Simulation summary

## TiTaRu₂ in Fm3̄m, at 6 gigapascals
DFT (PBE) results
lowest zone-center optical phonon frequency (negative if imaginary): 169.1 cm^-1

## In4TeSSe2, sheet
DFT (PBEsol) results
lowest zone-center optical phonon frequency (negative if imaginary): 35.74 cm^-1

## tiemannite (mercury selenide), (001) biaxial strain, ε = +0.75%
DFT-LDA results
lowest zone-center optical phonon frequency (negative if imaginary): 129.0 cm^-1

## ScInN₂ in P4/mmm, uniaxial strain ε = -0.75% along [001]
DFT (PBEsol) results
lowest zone-center optical phonon frequency (negative if imaginary): 150.3 cm^-1

## Ba₂ZrTiO₆ in Fm3̄m, (001) biaxial strain, ε = -1%
r2SCAN meta-GGA results
lowest zone-center optical phonon frequency (negative if imaginary): 81.67 cm^-1

## InGa₂As₃ in I4̄m2, (001) biaxial strain, ε = -1.6%
CHGNet 0.3.0 (machine-learned potential) results
lowest zone-center optical phonon frequency (negative if imaginary): 25.09 cm^-1

## ThPt₃ in Pm3̄m
r2SCAN meta-GGA results
lowest zone-center optical phonon frequency (negative if imaginary): 91.20 cm^-1

## K₃Cl₂Br in I4/mmm, uniaxial strain ε = +3% along [110]
PET-OMAD-S (machine-learned potential) results
lowest zone-center optical phonon frequency (negative if imaginary): 39.35 cm^-1